Calculated properties

According to DFT-LDA, VMo2TaS8 [Pmm2] has a density of electronic states g(E) within roughly 0.4 eV on either side of the Fermi level of 0.535 states/eV per atom.